Calculated properties

Calculations on calcium carbonate (CaCO3) (P321) with DFT (r2SCAN) yield a mean Bader basin volume (Ca) of 12.1 Å³, a mean Bader basin volume (C) of 3.3 Å³ and a mean Bader basin volume (O) of 15.4 Å³.
With DFT (r2SCAN), we obtain for Be2KB3O7 (C2/c) a mean Bader basin volume (K) of 19.0 Å³, a mean Bader basin volume (Be) of 1.4 Å³, a mean Bader basin volume (B) of 1.5 Å³ and a mean Bader basin volume (O) of 15.9 Å³.
With DFT (r2SCAN), we obtain for In2Pt3RhY2 (P3m1) a mean Bader basin volume (Y) of 14.6 Å³, a mean Bader basin volume (Rh) of 21.1 Å³, a mean Bader basin volume (Pt) of 24.3 Å³ and a mean Bader basin volume (In) of 18.3 Å³.
With DFT (r2SCAN), we obtain for Sn4In6Sr (P-6m2) a mean Bader basin volume (Sr) of 23.0 Å³, a mean Bader basin volume (In) of 27.9 Å³ and a mean Bader basin volume (Sn) of 32.5 Å³.
With r2SCAN+rVV10, we obtain for K2S3 (Cmc21) a mean Bader basin volume (K) of 21.0 Å³ and a mean Bader basin volume (S) of 29.9 Å³.
Calculations on In2MnLiCl5 (Cmc2_1) with r2SCAN+U+rVV10 yield a mean Bader basin volume (Li) of 3.6 Å³, a mean Bader basin volume (Mn) of 11.6 Å³, a mean Bader basin volume (In) of 28.6 Å³ and a mean Bader basin volume (Cl) of 30.6 Å³.
Calculations on GaZn7Sr2 (P-4m2) with DFT (r2SCAN) yield a mean Bader basin volume (Sr) of 19.2 Å³, a mean Bader basin volume (Zn) of 20.1 Å³ and a mean Bader basin volume (Ga) of 21.4 Å³.
With DFT (r2SCAN), we obtain for CuInSn4 (C2/c) a mean Bader basin volume (Cu) of 14.5 Å³, a mean Bader basin volume (In) of 25.9 Å³ and a mean Bader basin volume (Sn) of 27.1 Å³.
With DFT (r2SCAN), we obtain for HfNi3Zn9 (C2/m) a mean Bader basin volume (Hf) of 15.3 Å³, a mean Bader basin volume (Ni) of 12.8 Å³ and a mean Bader basin volume (Zn) of 13.5 Å³.
Calculations on PbZnCa (P6_3mc) with DFT (r2SCAN) yield a mean Bader basin volume (Ca) of 14.9 Å³, a mean Bader basin volume (Zn) of 21.9 Å³ and a mean Bader basin volume (Pb) of 37.5 Å³.
With DFT (r2SCAN), we obtain for Ca2Ni4Sn3Ge (P-4m2) a mean Bader basin volume (Ca) of 14.0 Å³, a mean Bader basin volume (Ni) of 17.1 Å³, a mean Bader basin volume (Sn) of 23.9 Å³ and a mean Bader basin volume (Ge) of 20.5 Å³.
With DFT (r2SCAN), we obtain for VFe2Pt (P4/mmm) a mean Bader basin volume (V) of 9.9 Å³, a mean Bader basin volume (Fe) of 11.6 Å³ and a mean Bader basin volume (Pt) of 19.4 Å³.
Calculations on VIn2LiCl5 (Cmc2_1) with r2SCAN+U+rVV10 yield a mean Bader basin volume (Li) of 3.5 Å³, a mean Bader basin volume (In) of 28.6 Å³, a mean Bader basin volume (V) of 11.7 Å³ and a mean Bader basin volume (Cl) of 30.2 Å³.
Calculations on KCd4P3 (R-3m) with DFT (r2SCAN) yield a mean Bader basin volume (K) of 21.3 Å³, a mean Bader basin volume (Cd) of 21.7 Å³ and a mean Bader basin volume (P) of 29.3 Å³.
Calculations on potassium hexafluorobromate (KBrF6) (R-3m) with DFT (r2SCAN) yield a mean Bader basin volume (K) of 19.4 Å³, a mean Bader basin volume (Br) of 9.1 Å³ and a mean Bader basin volume (F) of 15.4 Å³.
With DFT (r2SCAN), we obtain for Mn4VSc (R3m) a mean Bader basin volume (Sc) of 11.3 Å³, a mean Bader basin volume (V) of 15.4 Å³ and a mean Bader basin volume (Mn) of 16.5 Å³.
With r2SCAN+rVV10, we obtain for SnIn2Sb3 (Cc) a mean Bader basin volume (In) of 28.4 Å³, a mean Bader basin volume (Sn) of 32.3 Å³ and a mean Bader basin volume (Sb) of 41.7 Å³.
Calculations on Zn4NiCo (Cmmm) with DFT (r2SCAN) yield a mean Bader basin volume (Co) of 13.2 Å³, a mean Bader basin volume (Ni) of 13.2 Å³ and a mean Bader basin volume (Zn) of 15.3 Å³.
With DFT (r2SCAN), we obtain for Pd2AgS3 (P-3m1) a mean Bader basin volume (Ag) of 19.3 Å³, a mean Bader basin volume (Pd) of 15.5 Å³ and a mean Bader basin volume (S) of 20.1 Å³.
Calculations on AcSbS (P4/nmm) with r2SCAN+rVV10 yield a mean Bader basin volume (Ac) of 24.5 Å³, a mean Bader basin volume (Sb) of 31.3 Å³ and a mean Bader basin volume (S) of 29.6 Å³.
Calculations on NpLi5N4 (Immm) with DFT (r2SCAN) yield a mean Bader basin volume (Li) of 3.3 Å³, a mean Bader basin volume (Np) of 14.3 Å³ and a mean Bader basin volume (N) of 19.0 Å³.
With DFT (r2SCAN), we obtain for GaCoDy (Pnma) a mean Bader basin volume (Dy) of 17.1 Å³, a mean Bader basin volume (Co) of 17.2 Å³ and a mean Bader basin volume (Ga) of 19.4 Å³.
Calculations on Sc2YCaSe4 (P2/m) with DFT (r2SCAN) yield a mean Bader basin volume (Ca) of 13.2 Å³, a mean Bader basin volume (Y) of 16.1 Å³, a mean Bader basin volume (Sc) of 11.9 Å³ and a mean Bader basin volume (Se) of 31.6 Å³.
With DFT (r2SCAN), we obtain for Be2K2Rb4O5 (C2/m) a mean Bader basin volume (Rb) of 25.4 Å³, a mean Bader basin volume (K) of 19.0 Å³, a mean Bader basin volume (Be) of 1.8 Å³ and a mean Bader basin volume (O) of 19.4 Å³.
Calculations on Co2Ca3O7 (Cmc2_1) with r2SCAN+U yield a mean Bader basin volume (Ca) of 11.2 Å³, a mean Bader basin volume (Co) of 6.7 Å³ and a mean Bader basin volume (O) of 11.9 Å³.
Calculations on Ga4NbTi2 (I4/mmm) with DFT (r2SCAN) yield a mean Bader basin volume (Ti) of 11.0 Å³, a mean Bader basin volume (Nb) of 17.7 Å³ and a mean Bader basin volume (Ga) of 17.8 Å³.
Calculations on CuC4NH3I (P-1) with r2SCAN+rVV10 yield a mean Bader basin volume (Cu) of 14.3 Å³, a mean Bader basin volume (C) of 9.9 Å³, a mean Bader basin volume (N) of 13.0 Å³, a mean Bader basin volume (H) of 6.0 Å³ and a mean Bader basin volume (I) of 41.6 Å³.
Calculations on LaBaLiCl6 (P-31c) with r2SCAN+rVV10 yield a mean Bader basin volume (Li) of 3.8 Å³, a mean Bader basin volume (Ba) of 28.1 Å³, a mean Bader basin volume (La) of 20.8 Å³ and a mean Bader basin volume (Cl) of 35.8 Å³.
Calculations on TaRu3Si2 (P4/mmm) with DFT (r2SCAN) yield a mean Bader basin volume (Ta) of 13.6 Å³, a mean Bader basin volume (Ru) of 15.9 Å³ and a mean Bader basin volume (Si) of 9.6 Å³.
With r2SCAN+rVV10, we obtain for CsThSe2Cl (P21/m) a mean Bader basin volume (Cs) of 38.5 Å³, a mean Bader basin volume (Th) of 22.0 Å³, a mean Bader basin volume (Se) of 39.9 Å³ and a mean Bader basin volume (Cl) of 38.0 Å³.
Calculations on AgCu3Ca2As4 (P-4m2) with DFT (r2SCAN) yield a mean Bader basin volume (Ca) of 14.0 Å³, a mean Bader basin volume (Cu) of 14.6 Å³, a mean Bader basin volume (Ag) of 19.1 Å³ and a mean Bader basin volume (As) of 23.4 Å³.
Calculations on ScTaRu (Cmcm) with DFT (r2SCAN) yield a mean Bader basin volume (Sc) of 10.4 Å³, a mean Bader basin volume (Ta) of 18.2 Å³ and a mean Bader basin volume (Ru) of 23.3 Å³.